Ba2PbSn3O9 (P4/mmm), at 7.5 GPa by DFT (r2SCAN) → effective mass of electrons 0.26 m_e
tetragonal HfZr₃O₈ (No. 121), under 12 GPa pressure by DFT (PBEsol) → effective mass of electrons 0.74 m_e
LiNbO3-type LiTaO₃, -1% uniaxial deformation along [112̄0] by DFT (LDA) (remark: doubtful) → effective mass of electrons 0.92 m_e
rutile TiO₂ (No. 136) by DFT (PBE) (remark: doubtful) → effective mass of electrons 0.87 m_e [expt.: TiO2 (anatase, I41/amd): electron mass 1 m_e (single crystal)]
K2CdH2Br2 (P4/mmm) by AM05+U → effective mass of electrons 0.48 m_e
hexagonal AlB₃N₄ (No. 187) by PBE+D3(BJ) → effective mass of electrons 0.87 m_e
monoclinic Li₄Cl₃Br (No. 12) by DFT (PBE) → effective mass of electrons 0.45 m_e
CdMnSeTe (Cm) by DFT (PBEsol) → effective mass of electrons 0.13 m_e
orthorhombic Mg₂Cd₂SSeTe₂ (No. 25), (001) in-plane biaxial strain of -1% by DFT (PBEsol) → effective mass of electrons 0.14 m_e
cotunnite SrF₂ by DFT (PBEsol) → effective mass of electrons 0.48 m_e
Al2PAs (F-43m) by DFT (PBEsol) → effective mass of electrons 0.31 m_e
WMoS2Se2 (P-3m1), -0.5% uniaxial strain along [1-100] by r²SCAN+D3(BJ) (remark: doubtful) → effective mass of electrons 0.68 m_e
orthorhombic HfZr₂SiO₈ (No. 38) by DFT (r2SCAN) → effective mass of electrons 0.83 m_e
rhombohedral InScO₃ (No. 161), under 20 GPa pressure by DFT (PBEsol) → effective mass of electrons 0.42 m_e
monoclinic InGa₃AlN₅ (No. 8) by DFT (PBE) → effective mass of electrons 0.14 m_e
Pb2ZrTiO6 (P4/mmm) by DFT (PBEsol) (remark: doubtful) → effective mass of electrons 0.27 m_e